{"compound": "spinel Al5CuS8", "method": "perturbation theory (r2SCAN)", "high-frequency dielectric constant used as input to AMSET": 6.1}
{"compound": "Mg(BrO3)2·H2O", "space_group": "#14", "method": "r2SCAN0", "calculated VBM–CBM gap [eV]": 7.19}
{"compound": "Y3GeN2", "space_group": "P63/mmc", "system": "(10-11) surface", "method": "r2SCAN meta-GGA", "surface formation energy [J/m^2]": 1.34}
{"compound": "Sc6Fe2Cd", "space_group": "Immm", "system": "(110) surface", "method": "r2SCAN meta-GGA", "WF [eV]": 3.39}
{"compound": "N2TiY", "space_group": "#166", "method": "r2SCAN meta-GGA", "mean atomic volume [Å³/atom]": 11.7}
{"compound": "C3GaHf4", "space_group": "#194", "method": "Meep, on r2SCAN", "extinction ratio of the wire-grid polariser at a wavelength of 365 nm [dB]": 25.5, "wire-grid polarizer transmittance at 365 nm [%]": 65}
{"compound": "zirconium trisulfide", "space_group": "#11", "method": "HSE06, on the structure from r2SCAN+rVV10, of the electrons alone, at long wavelengths", "birefringence at the HSE06 level": 0.501, "n_HSE06": 2.556}
{"compound": "Mg3Nb6O11", "space_group": "#164", "method": "r2SCAN meta-GGA", "mass per unit volume [g/cc]": 5.66, "energy relative to competing phases [meV per atom]": -18, "cohesive energy per atom [eV per atom]": 6.43}
{"compound": "RbSb2Sn2", "space_group": "#166", "method": "r2SCAN+rVV10", "width of the hyperbolic energy window [eV]": 0.01, "C*ab": 10, "lightness index L*": 70, "a* (+ red, − green)": 4, "yellowness (b*)": -9, "smallest principal plasma frequency ħω_p [eV]": 1.40}
{"compound": "N5Zr4", "space_group": "#87", "method": "DFT (PBEsol)", "electron-phonon resistivity at 300 K [μΩ-cm]": 57.2}
{"compound": "LiInTeS", "space_group": "I212121", "method": "derived from AMSET without the carriers' screening of phonons (r2SCAN's bands fitted to HSE06's, with spin-orbit coupling), and from the phonons' Boltzmann equation (r2SCAN+rVV10)", "p-type zT_max at 600 K with κ_lat extrapolated from 300 K": 0.213}
{"compound": "Ge2InSm2", "space_group": "#127", "method": "r2SCAN+rVV10", "remark": "4f moments left out", "magnetic moment [μB per atom]": 0.00}
{"compound": "Ge2O6Sn", "space_group": "#136", "method": "HSE06 hybrid DFT", "calculated Eg (direct) [eV]": 3.29}
{"compound": "Bi2Ge2S5", "space_group": "#164", "method": "HSE06 with spin-orbit coupling", "calculated VBM–CBM gap [eV]": 0.61}
{"compound": "Lu2RuCu3Si4", "space_group": "Pma2", "system": "no spin", "method": "r2SCAN meta-GGA", "mean atomic volume [Å³/atom]": 15.3}
{"compound": "Dy2CdTe4", "space_group": "Fd-3m", "method": "r2SCAN+rVV10", "K0 [GPa]": 47}
{"compound": "BiSbTe4Tl2", "space_group": "#10", "method": "r2SCAN+rVV10", "a-axis lattice thermal conductivity at 300 K (r2SCAN, phonon BTE) [W/(m K)]": 1.12, "κph(300 K) parallel to b from the Peierls–Boltzmann equation at the r²SCAN level [W/(m K)]": 1.16, "phonon thermal conductivity along the c axis at 300 K from r2SCAN Boltzmann transport calculations [W/(m K)]": 0.88, "κ-weighted median phonon MFP (r2SCAN, BTE, 300 K) [nm]": 10.9, "isotopically pure average lattice thermal conductivity at 300 K (r2SCAN, BTE) [W/(m K)]": 1.04, "four-phonon contribution to the total scattering rate of heat-carrying phonons at 300 K (BTE, r2SCAN) [%]": 15.0}
{"compound": "Pd4Zn9", "space_group": "#121", "method": "r2SCAN meta-GGA", "mass per unit volume [g/cc]": 9.05, "energy relative to competing phases [meV per atom]": 56, "cohesive energy per atom [eV per atom]": 2.65, "DOS at EF [per eV per atom]": 0.35}
{"compound": "Al5Hf4(100) slab", "space_group": "#139", "method": "r2SCAN meta-GGA", "surface formation energy [J/m^2]": 1.97}
{"compound": "Ga2O9Y4", "space_group": "#14", "method": "r2SCAN+rVV10", "ΔEf [eV per atom]": -3.33}
{"compound": "Bi2O2Pb2S3", "space_group": "#12", "method": "r2SCAN+rVV10", "phonon thermal conductivity κph in the direction where it is highest, from the Boltzmann equation with r2SCAN at 300 K [W/(m K)]": 2.88}
{"compound": "α-potassium holmium double tungstate", "method": "HSE06 hybrid DFT", "mass per unit volume [g/cc]": 7.38, "energy relative to competing phases [meV per atom]": -12}
{"compound": "AlGeTe3", "space_group": "#148", "system": "temperature: 300", "method": "Boltzmann equation in r2SCAN+rVV10", "κl,avg (300 K, phonon BTE, r2SCAN) [W/(m K)]": 3.84, "worst-direction phonon thermal conductivity kph at 300 K (Boltzmann transport, r2SCAN) [W/(m K)]": 1.14, "lattice thermal conductivity anisotropy ratio κ_max/κ_min at 300 K (BTE, r2SCAN)": 4.56, "mean phonon Γ/ω (r2SCAN+vdW, 300 K) [%]": 2.2, "off-diagonal share of the phonon thermal conductivity at 300 K (r2SCAN including dispersion interactions) [%]": 3.17}
{"compound": "Pd3Pb2Sb", "space_group": "P63/mmc", "system": "(11-20) surface", "method": "r2SCAN+rVV10", "surface formation energy [J/m^2]": 1.08}
{"compound": "Cs4MgI6", "space_group": "Im-3m", "method": "r2SCAN+rVV10", "K0 [GPa]": 8}
{"compound": "Ge3LiSbTe5(0001) slab", "space_group": "#160", "method": "r2SCAN meta-GGA", "remark": "may be polar", "surface formation energy [J/m^2]": 0.36}
{"compound": "K2S5Th2", "space_group": "#64", "method": "Meep, on r2SCAN+rVV10 with the gap of HSE06", "polarization contrast ratio of the wire grid at a wavelength of 193 nm [dB]": 35.9, "transmittance of the wire-grid polarizer at 193 nm [%]": 26}
{"compound": "Ba6Y2Ga4O15", "space_group": "P2/c", "method": "HSE06 hybrid DFT", "calculated Eg (direct) [eV]": 5.38, "calculated band-gap energy (incl. SOC) [eV]": 5.36, "mass per unit volume [g/cc]": 5.76, "energy relative to competing phases [meV per atom]": -8}
{"compound": "In3Lu5(0001) slab", "space_group": "#193", "method": "r2SCAN meta-GGA", "surface formation energy [J/m^2]": 1.13}
{"compound": "S4Sn3", "space_group": "#12", "method": "strained cells' levels (r2SCAN, without spin-orbit coupling)", "deformation potential constant for holes [eV]": 2.4}
{"compound": "BeGeP2", "space_group": "#122", "method": "r2SCAN meta-GGA", "high-frequency dielectric constant ε∞ (r2SCAN)": 9.59}
{"compound": "Nb2O10Sr5", "space_group": "#36", "method": "r2SCANh", "calculated VBM–CBM gap [eV]": 4.14}